First-principles data

BiOPSr4 [I4mm]; PET-MAD-S 1.6 (machine-learned potential) (remark: without LO-TO splitting); highest phonon wavenumber at q = 0 (without LO–TO splitting) 327 cm⁻¹
beta-indium monoselenide [P63/mmc], +2% uniaxial strain along [1-100], other dimensions held; PET-OMat-S+D3(BJ) (machine-learned potential); E_strained − E_unstrained 2.257 meV/atom; tension-positive uniaxial stress 1.205 GPa
Cs2CoS2F [P-3m1], +2.25% uniaxial strain along [0001], other dimensions held; PET-OMAD-S (machine-learned potential); E_strained − E_unstrained 3.441 meV/atom; tension-positive uniaxial stress 2.310 GPa
Hf2MgPd3 [P4/mmm]; HSE06; volume per atom 18 A^3/atom
Ag3Al2GaLi3Sc3 [Imm2]; r2SCAN; maximum distance from Ga to its first-shell neighbors 2.816 Å
VPd2Al [Fm-3m]; r2SCAN (remark: not the ground state; without LO-TO splitting); highest phonon wavenumber at q = 0 (without LO–TO splitting) 260 cm⁻¹
CuIrZn4 [I4/mmm]; HSE06; volume per atom 17 A^3/atom
VCuAu2 [I-4m2]; HSE06 (remark: not the ground state; doubtful: the cell isn't fully relaxed); calculated bandgap energy 0.0 eV
BeZn4Se5 [R3m]; PET-OMAD-S (machine-learned potential) (remark: without LO-TO splitting); highest phonon wavenumber at q = 0 (without LO–TO splitting) 519 cm⁻¹
CaN4Si2Zn [I-4]; GLLB-SC; m_e* 0.35 m_e
CaCd3O4 [Pmmm]; HSE06 (remark: doubtful); harmonic mean of the directional hole effective masses 0.735 m_e
RbSbZn [P-6m2]; LDA; volume per atom 31 A^3/atom
Ag3La2Pt4Zn [C222], +2% biaxial strain in the (100) plane, other dimensions held; rev-vdW-DF2; DOS within ~0.2 eV of E_F 0.369 states/eV per atom
15R-zinc sulfide; r2SCAN; density 4.131 g/cc; average nearest-neighbour interatomic distance 2.334 Å; shortest S–X distance (X in the first shell) 2.332 Å; maximum distance from S to its first-shell neighbors 2.338 Å; vs experiment: ZnS (phase not stated): density = 4.09 g/cm³ (Irtran 2)
Na3EuBi2S6 [C2/m]; BEEF-vdW; magnetization M 0.5 μB/atom
CsNaSe [P-6m2]; r2SCAN; density 3.602 g/cc; average nearest-neighbour interatomic distance 3.163 Å; lattice parameter a 4.885 Å; unit-cell parameter c 5.239 Å; mean bond length between the Se site and its 3 nearest neighbours 2.820 Å